First-principles data

OH-terminated α-cristobalite SiO2(101) with 4.9 single Si-OH groups per nm², band of the bend of OH bonded to Si (the 3rd highest in wavenumber of 3 such; one mode per cell) at the reacting site after the step O-H* + Mo(NtBu)2(NMe2)2 → O-Mo(NtBu)2(NMe2)* + HNMe2, A_cell = 1.6 nm² by DFT-PBEsol (remark: not checked against measurements; the product may have lower forms; less sure, as it couples to atoms that were held) -> infrared band strength per cell for out-of-plane polarisation 11 km/mol
otherwise H-passivated (110) surface of Si, band of the Si-H stretch of SiH bonded to three Si (one mode per cell) at the reacting site after the step SiH4(g) → SiH3* + H* (at two bonded surface atoms (bare Si and bare Si)), A_cell = 1.3 nm² by DFT-PBEsol (remark: not checked against measurements; the product may have lower forms; rough, from few k-points) -> IR band intensity per simulation cell (sum over both field directions parallel to the surface) 56 km/mol